Simulation summary

GaF3(01-12) at its fivefold site, reaction Ga(OiPr)2* + F* + iPrOH(g) → Ga(OiPr)3* + HF(g) at a top Ga atom (originally bonded to 5 F), surface unit cell of 2.01 nm²; HSE06-D3(BJ)//r2SCAN+rVV10 (remark: not checked against measurements; a state is an ion pair, not a neutral adsorbed molecule; a state may be metastable); ΔE_rxn for the ligand-uptake step 0.23 eV
α-AlF3(01-12) at the hexacoordinated surface site, reaction Al* + NH3(g) → Al(NH3)* at a top Al atom (originally bonded to 6 F), surface unit cell of 1.92 nm²; r2SCAN+rVV10 (remark: not checked against measurements; a state may be metastable); ΔE_rxn for the ligand-uptake step -1.89 eV
MgF2(110), reaction Mg* + F* + CH3COOH(g) → Mg(CH3COO)* + HF(g) at a top Mg atom (originally bonded to 5 F), 1.58 nm² cell; r2SCAN+rVV10 (remark: not checked against measurements); ΔE_rxn for the ligand-uptake step -0.46 eV
β-ZrF4(100) with one added ZrF4 unit, reaction ZrI3* + F* + HI(g) → ZrI4* + HF(g) at the added Zr atom (originally bonded to 6 F), surface unit cell of 1.54 nm²; r2SCAN+rVV10 (remark: not checked against measurements); ΔE_rxn for the ligand-uptake step 0.88 eV
CuCl (110) surface, reaction Cu(N2H4)* + N2H4(g) → Cu(N2H4)2* at a top Cu atom (originally bonded to 3 Cl), surface unit cell of 1.60 nm²; RPBE//r2SCAN+rVV10 (remark: not checked against measurements; the whole slab distorted, so it may not be the real surface); ΔE_rxn for the ligand-uptake step -0.38 eV
CuCl2 (001) surface, reaction Cu* + Cl* + Htfac(g) → Cu(tfac)* + HCl(g) (tfac = trifluoroacetylacetonate) at a top Cu atom (originally bonded to 4 Cl), surface unit cell of 1.67 nm²; HSE06-D3(BJ)//r2SCAN+rVV10 (remark: not checked against measurements; a lower magnetic state may exist); ΔE_rxn for the ligand-uptake step 1.40 eV
amorphous-state ZrF4, reaction Zr(CO)* + CO(g) → Zr(CO)2* at a top Zr atom (originally bonded to 6 F), surface unit cell of 1.39 nm²; RPBE//r2SCAN+rVV10 (remark: not checked against measurements; one site of one small amorphous model); ΔE_rxn for the ligand-uptake step 0.13 eV
LaF3(0001), reaction La(SCH3)2* + F* + CH3SH(g) → La(SCH3)3* + HF(g) at a top La atom (originally bonded to 9 F), 1.33 nm² cell; HSE06-D3(BJ)//r2SCAN+rVV10 (remark: not checked against measurements); ΔE_rxn for the ligand-uptake step 0.54 eV
MgCl2 (10-14) surface, reaction Mg(PF3)* + PF3(g) → Mg(PF3)2* at a top Mg atom (originally bonded to 5 Cl), surface unit cell of 1.56 nm²; HSE06-D3(BJ)//r2SCAN+rVV10 (remark: not checked against measurements; a state may be metastable); ΔE_rxn for the ligand-uptake step 0.57 eV
amorphous SiO2 with 1.4 free OH per nm², reaction Si(tfac)2* + Htfac(g) → Si(tfac)3* + H* (on O) (tfac = trifluoroacetylacetonate) at a top Si atom (originally bonded to 4 O), surface unit cell of 1.45 nm²; ωB97M-V//r2SCAN+rVV10 (remark: not checked against measurements; a state may be metastable; another Si also takes a fifth neighbour, which the equation doesn't show; crowded by its periodic images; one patch of a glass that a learned potential made; the site is in a strained three-membered ring; the surface is metastable, as it has a lower form); ΔE_rxn for the ligand-uptake step -0.77 eV
fluorinated (110) face of rutile-phase SnO2 carrying 9.3 fluorine atoms per square nanometer, reaction Sn(dmae)* + F* + Hdmae(g) → Sn(dmae)2* + HF(g) (dmae = 2-dimethylaminoethoxide) at a top Sn atom (originally bonded to 5 O and 1 F), surface unit cell of 1.29 nm²; r2SCAN+rVV10 (remark: not checked against measurements; a ligand is more a radical than an anion; a state may be metastable; its electronic state is in doubt; sensitive to the slab's thickness); ΔE_rxn for the ligand-uptake step 1.78 eV
GaN(0001), with three Cl for every four top Ga atoms, reaction Ga* + Cl* + CF3COOH(g) → Ga(CF3COO)* + HCl(g) at a top Ga atom (originally bonded to 3 N and 2 Cl), 1.05 nm² cell; rev-vdW-DF2//r2SCAN+rVV10 (remark: not checked against measurements; the polar slab has an unscreened field); ΔE_rxn for the ligand-uptake step -0.46 eV
adsorbate-free Cr2O3(01-12), reaction Cr(CH3COO)2* + CH3COOH(g) → Cr(CH3COO)3* + H* (on O) at a top Cr atom (originally bonded to 5 O), surface unit cell of 1.32 nm²; ωB97M-V//r2SCAN+rVV10 (remark: not checked against measurements; a state may be metastable; the last uptake includes an O atom's return to its site); ΔE_rxn for the ligand-uptake step -2.63 eV
adsorbate-free CaO(100), reaction CaCl2* + pyridine(g) → CaCl2(py)* (py = pyridine) at a top Ca atom (originally bonded to 5 O), surface unit cell of 1.37 nm²; rev-vdW-DF2//r2SCAN+rVV10 (remark: not checked against measurements; a state may be metastable); ΔE_rxn for the ligand-uptake step -0.82 eV
HfF4 (100) surface, reaction Hf* + F* + H2O(g) → Hf(OH)* + HF(g) at a top Hf atom (originally bonded to 6 F), surface unit cell of 1.52 nm²; RPBE//r2SCAN+rVV10 (remark: not checked against measurements); ΔE_rxn for the ligand-uptake step 0.27 eV
fluorine-terminated m-HfO2(-111) with a F surface density of 18.3 nm⁻², reaction Hf(HCOO)3* + F* + HCOOH(g) → Hf(HCOO)4* + HF(g) at a top Hf atom (originally bonded to 6 F; already out on the surface, 6.3 Å from its lattice site), surface: rebuilt, cell area: 1.31 nm²; ωB97M-V//r2SCAN+rVV10 (remark: not checked against measurements; includes a rearrangement of the surface; the last uptake includes an O atom's return to its site; the surface has many rebuilt forms, and lower ones may exist; the surface is metastable, as it has a lower form); ΔE_rxn for the ligand-uptake step -0.32 eV